Calculations on the reaction PH3(g) + Cl* → PH2* + HCl(g) (exchange with a surface group; the two bonds swap partners) at a surface Si atom that is rebonded to a step on Si(001)-(2×1)-Cl surface with SB steps (rebonded) (4.73 nm² cell) with r²SCAN+rVV10 yield a length of the new P-Si bond in the product of 2.27 Å.